Simulation summary

r2SCAN+rVV10 predicts that tetragonal (P42/nmc) ZrO2 (clamped to the polar phase's (011) plane at +2% biaxial strain, in its own lowest orientation) has a mean Bader net atomic charge on zirconium of 2.69 e and a mean Bader net atomic charge on oxygen of -1.34 e.